Simulation summary

Compound, System, Theory, Remark, Result
Ni(tmeda)Cl2 → SiH2Cl2 thermal ALD cycle for NiSi on Ni/Si-terminated NiSi(010) (axes b < a < c), "doses: 10 Pa for 2 s then 100 Pa for 10 s, with 5 s purges, tmeda: tetramethylethylenediamine", a mean-field microkinetic model on rev-vdW-DF2 (worse than guessing on published processes), "this model missed its lab check; growth from the precursor alone may be false; the model has no sink for the precursor's carbon, so any that stays limits growth; some by-products' volatility is assumed; saturation is unsure, as dense layers rebuild the surface; self-limited growth; the amount may depend on the film's assumed reach", "net GPC (Ni, 100 °C) 9.9 atoms/nm²; net GPC (Si, 100 °C) 9.9 atoms/nm²; net GPC (Ni, 200 °C) 7.7 atoms/nm²; net GPC (Si, 200 °C) 8.5 atoms/nm²"
"thermal ALD of Ni on Ni(111) from Ni(tmeda)Cl2, then HCHO", "doses: 10 Pa for 2 s then 100 Pa for 10 s, with 5 s purges, tmeda: tetramethylethylenediamine", a mean-field microkinetic model on r2SCAN+rVV10//rev-vdW-DF2 (worse than guessing on published processes), "this model missed its lab check; the model has no sink for the precursor's carbon, so any that stays limits growth; the precursor may be bound too weakly, as this method favours another spin; self-limited growth", "net GPC (Ni, 300 °C) 0.37 atoms/nm²; net GPC (Ni, 400 °C) 2.9 atoms/nm²"